{"compound": "tetragonal ordered Sc0.5In0.5N", "space_group": "P4/mmm", "method": "PBEsol", "volume [Å³ per atom]": 12}